DFT results

1. Co4PdNi in Amm2, no. 38, (010)-oriented surface, 5.1 Å thick: PBEsol nearest-neighbor distance averaged over all atoms 2.353 Å, slab thickness between the outermost nuclei 3.992 Å, smallest interatomic separation 2.293 Å